Calculated properties

According to HSE12, LaMnSiN in P4/nmm, #129 (treated as non-magnetic) has a density of states within about 0.4 eV of the Fermi energy of 0.300 states/eV per atom.